Calculated properties

monoclinic AlScN2 (#8), biaxial ε∥ = -1%, (010) plane; PBE; cell volume per atom: 12.3 Å³/atom
rock-salt NaF, biaxial ε∥ = +2%, (111) plane; PBE; total energy per atom referenced to zero strain: 2.264 meV atom⁻¹; average in-plane normal stress (+ tensile, − compressive): 1.683 GPa
rock-salt TiN (#225), +2% uniaxial strain parallel to [001]; GFN1-xTB (tight binding) (remark: without LO-TO splitting); highest-frequency Γ mode without LO–TO splitting: 297 cm-1
monoclinic NiPdIr2Si4 (#6), sheared by +4.5% between the [100] and [010] axes; PBE; average nearest-neighbor distance: 2.380 Å; minimum distance from Si to its nearest neighbors: 2.345 Å; longest Si bond length in the first coordination shell: 2.907 Å